DFT results

According to r²SCAN, Y2AlSe (space group Cmcm) has an interband ε2 (0.5 eV) of 36, an interband ε2 (0.75 eV) of 33, an interband ε2 (1 eV) of 28, an interband ε2 (1.25 eV) of 17, an interband ε2 (1.5 eV) of 13 and an interband ε2 (2 eV) of 10. At the r2SCAN + SOC level, monoclinic lithium beryllium gallium chloride (LiBeGaCl4) (space group P2_1/m) shows a valence spin splitting of 0.00 meV, a valence spin splitting coefficient α of 0.00 eV Å, a conduction spin splitting of 0.00 meV and a conduction spin splitting coefficient α of 0.00 eV Å. At the r²SCAN level, Li3Cu2F7 (space group Cmc21) shows a distance to the next valence band of its spin of 0.00 eV. According to r²SCAN, orthorhombic palladium aluminum germanide (Pd5Al2Ge) (space group Pbam) has a unscreened plasma energy of free electrons of 4.45 eV, a least unscreened plasma energy over polarisations of 3.93 eV, a lowest plasmon of 18.70 eV, a plasmonic quality −ε1/ε2 at 633 nm of 0.25, a sunlight absorbed by an opaque piece of 37 % and a daylight through a 10 nm film of 31 %.